Calculated properties

r²SCAN run on MgHf2Ga2 in P4/mbm finished: Hf 5d PDOS per atom integrated over occupied states = 3.2, mean energy of the filled hafnium 5d states measured from the Fermi level = -2.06 eV, Ga 4s PDOS per atom integrated over occupied states = 1.1, mean energy of the filled gallium 4s states measured from the Fermi level = -7.11 eV, Ga 4p PDOS per atom integrated over occupied states = 2.7, mean energy of the filled gallium 4p states measured from the Fermi level = -2.87 eV
r²SCAN run on Ag2O in Cmcm finished: shortest Ag–O bond length = 2.11 Å
r²SCAN run on Y2Ni4GeP3 in P-4m2 finished: shortest Ni–P bond length = 2.25 Å, shortest Ni–Ge bond length = 2.32 Å, shortest Y–P bond length = 2.97 Å
r²SCAN run on SrBi2InO6 in R3 finished: average Bader volume of Sr = 17.0 Å3, average Bader volume of Bi = 17.6 Å3, average Bader volume of In = 12.7 Å3, average Bader volume of O = 15.0 Å3
r2SCAN+rVV10 run on Ba2LaAl2P4 in C2/m finished: mean Bader effective charge QB of Ba = 1.29 e, mean Bader effective charge QB of La = 1.63 e, mean Bader effective charge QB of Al = 2.03 e, mean Bader effective charge QB of P = -2.07 e
r2SCAN+rVV10 run on K2AgNbTe4 in Fddd finished: K 3p PDOS per atom integrated over occupied states = 6.0, band center ε_3p − E_VBM of occupied K states = -14.09 eV, Ag 4d PDOS per atom integrated over occupied states = 9.8, band center ε_4d − E_VBM of occupied Ag states = -4.16 eV, Nb 4d PDOS per atom integrated over occupied states = 4.2, band center ε_4d − E_VBM of occupied Nb states = -2.18 eV
r²SCAN run on Ba2Re6S11 in R-3c finished: Ba 5p PDOS per atom integrated over occupied states = 6.0, band center ε_5p − E_VBM of occupied Ba states = -13.33 eV, Re 5d PDOS per atom integrated over occupied states = 5.5, band center ε_5d − E_VBM of occupied Re states = -3.66 eV, S 3p PDOS per atom integrated over occupied states = 4.6, band center ε_3p − E_VBM of occupied S states = -3.56 eV
r2SCAN+U run on SrZnMn(PO4)2 in P-1 finished: rigidity modulus = 39.3 GPa, elastic modulus = 102 GPa, Poisson coefficient = 0.30, mass density = 4.16 g/cm³, incompressibility K = 81.4 GPa, universal anisotropy = 0.66
r²SCAN run on CrNi15Zn4 in P4/mmm finished: C11 = 258 GPa, C12 = 162 GPa, C13 = 162 GPa, C33 = 256 GPa, C44 = 130 GPa, C66 = 131 GPa
r2SCAN+rVV10 shifted to the HSE06 gap run on C21H16O in P-1 finished: long-wavelength index of refraction = 1.88, ion-clamped dielectric constant = 3.55, RI at 589 nm = 1.98, optical anisotropy Δn in the long-wavelength limit = 0.444, 589 nm birefringence = 0.572, Abbe no. = 11
r2SCAN+rVV10 run on C6H20CuN4O6 in P-1 finished: hole effective mass along a direction 7° from [101] = 33 m_e
r2SCAN+rVV10 run on C4H10I3NZr in P-1 finished: C 2p PDOS per atom integrated over occupied states = 3.1, band center ε_2p − E_VBM of occupied C states = -4.94 eV, I 5p PDOS per atom integrated over occupied states = 5.3, band center ε_5p − E_VBM of occupied I states = -1.73 eV